Calculated properties

Task: estimate the PBEsol result for the Cu2NbZr3 (101) surface in P4/mmm (9.3 Å film).
Answer: work function 3.76 eV

Task: estimate the SevenNet-0 (machine-learned potential) result for the (11-20) surface of Cd5STe4 in R3m (9.0 Å film).
Answer: surface energy 0.14 J/m2

Q: What does PET-OMAD-S (machine-learned potential) give for Bi2In4Li2SeS3 in C2?
A: The transverse speed of sound in a polycrystal is 1.470 km/s and the elastic Debye temperature is 163.1 K.

Q: What does HSE06 give for a neutral N vacancy in In3GaN2As2 in Cmm2 (32-atom cell)?
A: The density of states within about 0.4 eV of the Fermi level is 0.100 states/eV per atom.

Task: estimate the r²SCAN result for VTaP2O10 in P4mm.
Answer: density 4.641 g/cm³, mean distance to the nearest neighbour 1.573 Å, lattice constant a 6.290 Å, lattice constant c 4.104 Å, mean distance from Ta to its 6 nearest neighbours 1.988 Å and mean distance from V to its 6 nearest neighbours 1.947 Å

Q: What does r²SCAN give for Se substituting for Cu in stannite Cu2ZnSiTe4 in I-42m (1 in 10) (remark: doubtful: a label or description may not fit the structure that was computed)?
A: The mean distance from the doped site to its 4 nearest neighbours is 2.847 Å.

Q: What does HSE06 give for Hf3Se in Cmcm?
A: The calculated band gap is 0.00 eV.

In the lab, undoped Cd3PCl3 (phase not stated) shows an optical gap of 2.7 eV (UV-visible absorption).
Task: estimate the r2SCAN+rVV10 result for a N-for-P substitution (N_P) in Cd3PCl3 in Pm (1 in 4).
Answer: calculated widest gap near the Fermi level 1.478 eV and calculated gap between filled and empty levels 1.478 eV

Task: estimate the HSE06 result for the NiRu4V3 (100) surface in I4/mmm (10.5 Å film).
Answer: density of states within about 0.2 eV of the Fermi level 0.530 states/eV per atom

Task: estimate the PBEsol+D3(BJ) result for a Pb-for-Al substitution (Pb_Al) (site 2 of 5) in Al5B2P2As5 in R3m (1 in 15).
Answer: calculated widest gap near the Fermi level 0.316 eV and calculated gap between filled and empty levels 0.000 eV

Q: What does r²SCAN give for a N-for-O substitution (N_O) in Zr3MgO in Pm-3m (1 in 8)?
A: The lattice constant a is 4.505 Å, the mean distance from the doped site to its 6 nearest neighbours is 2.238 Å and the change in volume per atom is -0.010 %.

Task: estimate the HSE06 result for the RhKF6 (11-20) surface in R-3 (7.5 Å film).
Answer: largest spin moment on one atom 1.170 μB

Task: estimate the HSE06 result for the HfY5P6 (010) surface in C2/m (11.7 Å film).
Answer: work function 3.16 eV

Q: What does r²SCAN give for ReCoSr2O6 in P21/c (remark: not the ground state)?
A: The lattice constant a is 5.592 Å, the lattice constant b is 5.563 Å and the lattice constant c is 9.632 Å.

Task: estimate the r²SCAN result for CaCoPdGe2 in I-4m2.
Answer: density of states within about 0.4 eV of the Fermi level 0.494 states/eV per atom, spin polarisation near the Fermi level -3.53 % and largest spin moment on one atom 1.302 μB

Q: What does HSE06 give for the neutral H interstitial (H_i) in InIr2Mg in P4/mmm (32-atom cell, from the pure elements) (remark: doubtful: it includes the strain energy of another functional's geometry)?
A: The formation energy is -0.24 eV.

Task: estimate the HSE06 result for an Al-for-Sn substitution (Al_Sn) in SnAuAs in P3m1 (1 in 9) (remark: doubtful: it includes the strain energy of another functional's geometry).
Answer: substitution energy -0.32 eV

Q: What does HISS+SOC give for the Sc4C2SSe (11-20) surface in P-6m2 (3.4 Å film) (remark: doubtful: this k-mesh is coarse for a metal)?
A: The electron affinity is 2.41 eV.

Task: estimate the SevenNet-0 (machine-learned potential) result for In3Pd4Hf in I4/mmm (remark: doubtful: it relaxed to a cell whose proportions differ from the given one's by over 8%).
Answer: elastic constant C44 39.93 GPa, Poisson's ratio (Hill average) 0.431, longitudinal speed of sound in a polycrystal 3.752 km/s, transverse speed of sound in a polycrystal 1.308 km/s and elastic Debye temperature 168.8 K

Q: What does MACE-MPA-0 (machine-learned potential) give for the SnTi2Ca2O8 (110) surface in C2/m (10.5 Å film)?
A: The surface energy is 0.80 J/m2.

Q: What does r2SCAN+SOC give for the ZrNiAl-type SnPdLa (10-10) surface (19.7 Å film)?
A: The surface energy is 1.12 J/m2.

Task: estimate the r²SCAN result for a Pt-for-Rh substitution (Pt_Rh) (site 1 of 2) in Al16Rh7Ti6 in Fm-3m (1 in 7).
Answer: substitution energy -0.50 eV

Q: What does PET-OMat-S+D3(BJ) (machine-learned potential) give for Zn4CdSeTe4 in R3m?
A: The formation energy is -0.40 eV/atom.

Q: What does r2SCAN+D3(BJ)-ATM+SOC give for a neutral I vacancy (site 3 of 3) in ZrI2Cl in Amm2 (32-atom cell, from the pure elements) (remark: doubtful: it includes the strain energy of another functional's geometry)?
A: The formation energy is 3.56 eV.